First-principles data

With LDA, we obtain for Pb₅CdS₅Se (space group P3m1) (uniaxially strained by -1% along [0001]) an energy relative to the unstrained cell of 0.447 meV/atom and a uniaxial stress, positive in tension of -0.591 GPa. With Stillinger-Weber (force field), we obtain for Cd₃ZnSe₃Te (space group Cm) (remark: without LO-TO splitting) a highest zone-center phonon of 298 cm⁻¹. With LDA, we obtain for Ir₂TiGa (space group Fm3̄m) a theoretical band gap of 0.0 eV. With PBEsol, we obtain for BaPtGa₃ (space group I4mm) (remark: without LO-TO splitting) a highest zone-center phonon of 185 cm⁻¹. Calculations on YHfPdCu (space group F4̄3m) with SevenNet-0 (machine-learned potential) (remark: without LO-TO splitting) yield a highest zone-center phonon of 143 cm⁻¹. Calculations on In₆P₄SbAs (space group Cm) (biaxially strained by -1.5% in the (010) plane) with HSE06 yield a theoretical smallest direct gap of 0.625 eV, an energy relative to the unstrained cell of 4.872 meV/atom and a mean in-plane stress, positive in tension of -1.903 GPa. With HSE06, we obtain for Mg₃PtZn₃Ge₂ (space group P6̄2m) (remark: without LO-TO splitting) a highest zone-center phonon of 225 cm⁻¹. Calculations on Ga₂ZnGeO₆ (space group R3) with SevenNet-0 (machine-learned potential) yield a formation energy of -1.7 eV per atom.